DFT results

## Ba1 N8 Si6 (space group Imm2, No. 44)
r²SCAN results
hole mass (along a): 1.1 m_e
hole mass (along b): 1.7 m_e
hole mass (along c): 5.7 m_e